clean Ta(110), reacted SiH4 (split into SiH (on Ta) and 3 × H (on Ta)), adsorbed at a surface density of 0.81 × 10¹⁴ per cm² | r²SCAN on r²SCAN+rVV10 geometries (remark: other products may be lower) | Φ (with adsorbate): 4.81 eV
clean Co(0001), intact adsorbed trisilylamine, adsorbed at a surface density of 1.19 × 10¹⁴ per cm² | r²SCAN on r²SCAN+rVV10 geometries (remark: at best metastable, as a reacted form is lower) | Φ (with adsorbate): 4.42 eV
bare Pd(111), adsorbed product of the step NH3 → NH2* + H* (NH3 dissociates at a bond to H), coverage 0.95 per nm² | r²SCAN on r²SCAN+rVV10 geometries (remark: the product may have lower forms) | Φ (with adsorbate): 4.84 eV
Ru(0001), with a full layer of H in fcc hollows, intact adsorbed SiH3(NMe2), coverage 0.99 per nm² | r²SCAN on r²SCAN+rVV10 geometries | Φ (with adsorbate): 4.05 eV
bare Al(111), adsorbed product of the step W(CO)5* → W(CO)4* + CO* (earlier: W(CO)6 dissociates at its bond to CO), coverage 0.91 per nm² | r²SCAN on r²SCAN+rVV10 geometries (remark: the product may have lower forms) | Φ (with adsorbate): 4.95 eV
clean TiN(100) surface, adsorbed product of the step WCl5 → WCl4* + Cl*, adsorbed at a surface density of 0.86 × 10¹⁴ per cm² | r²SCAN on r²SCAN+rVV10 geometries (remark: may be in another magnetic state; the product may have lower forms) | Φ (with adsorbate): 4.42 eV
clean Cu(100), reacted GeH4 (split into GeH3 (on Cu) and H (on Cu)), adsorbed at a surface density of 0.99 × 10¹⁴ per cm² | r²SCAN on r²SCAN+rVV10 geometries (remark: other products may be lower) | Φ (with adsorbate): 4.46 eV
clean NiSi(010) surface (indexed in Pnma with b as the shortest axis), intact adsorbed SiH3(NMe2), adsorbed at a surface density of 0.89 × 10¹⁴ per cm² | r²SCAN on r²SCAN+rVV10 geometries (remark: the thin slab distorts; the surface is metastable, as it has a lower form) | Φ (with adsorbate): 3.75 eV
clean Rh(111), adsorbed product of the step H2O → OH* + H* (H2O dissociates at a bond to H), adsorbed at a surface density of 1.01 × 10¹⁴ per cm² | r²SCAN on r²SCAN+rVV10 geometries (remark: the product may have lower forms) | Φ (with adsorbate): 4.75 eV
clean Pt(111), intact adsorbed HCOOH, adsorbed at a surface density of 0.94 × 10¹⁴ per cm² | r²SCAN on r²SCAN+rVV10 geometries | Φ (with adsorbate): 5.07 eV
clean Ir(111), intact adsorbed W(NtBu)2(NMe2)2, adsorbed at a surface density of 0.63 × 10¹⁴ per cm² | r²SCAN on r²SCAN+rVV10 geometries | Φ (with adsorbate): 3.91 eV
clean W(110), intact adsorbed ZrCp(NMe2)3, adsorbed at a surface density of 0.88 × 10¹⁴ per cm² | r²SCAN on r²SCAN+rVV10 geometries (remark: partly dissociated, with a bond stretched by over 18%) | Φ (with adsorbate): 3.18 eV
bare CoSi2(111), ending in a Si-Co-Si trilayer, reacted WOCl4 (split into Cl2OW (on Co and Si), Cl (on Si) and Cl (on Co and Si)), coverage 0.91 per nm² | r²SCAN on r²SCAN+rVV10 geometries (remark: other products may be lower) | Φ (with adsorbate): 5.41 eV